Calculated properties

Formula & System & Theory & Remark & d_Cl-Nb [Å] & Interatomic distance of the Cl-Si bond (adsorbate to substrate) [Å] & Height h above the top non-H atom of the adsorbate-free slab [Å] \\
\hline
clean CoSi2(111) surface with Si–Co–Si trilayer termination & Cl atom (in Cl3Nb; bonded to Nb, and to Si of the surface; one of 2 alike) of reacted NbCl5 (split into Cl3Nb (on Co and Si) and 2 × Cl (on Si)), 0.91 nm⁻² coverage & r2SCAN+rVV10 & other products may be lower & 2.67 & 2.19 & 2.2 \\